amorphous InGaZnO₄ cooled from the melt at 3 K/ps, In atom (bonded to 6 O; to 5 O without the defect; 3.35 Å from the defect) at interstitial H (charge -1; as H on metal; nearest metals Zn at 1.6 Å, In at 1.8 Å, In at 3.4 Å, In at 3.4 Å and Zn at 3.4 Å) by r²SCAN (remark: such values missed their lab check, which had only other elements; a learned potential made the glass; usually not the lowest form at this charge; includes a lasting rearrangement of the glass) -> quadrupole coupling C_Q of ¹¹⁵In 284 MHz, field-gradient asymmetry η 0.48